Simulation summary

Crystal  Space group  Case  Functional  Remark  Defect formation energy [eV]
CGaNb2  P6_3/mmc  neutral hydrogen at an interstitial site, 32-atom cell, from the pure elements  rev-vdW-DF2  doubtful: it includes the strain energy of another functional's geometry  0.45
BeSe2Zn  P3m1  neutral zinc vacancy, 36-atom cell, from the pure elements  PBEsol  -  2.80